{"compound": "HI* → H* + I* on I-precovered Mo(110) (6.2 I atoms/nm²)", "system": "1.12 nm² surface supercell", "method": "optB88-vdW//rev-vdW-DF2", "remark": "the same calculation in rev-vdW-DF2 missed its lab check on clean surfaces' barriers", "transition-state energy relative to the adsorbed reactant [eV]": 0.11, "activation energy of the reverse reaction from the separately adsorbed products [eV]": 2.22}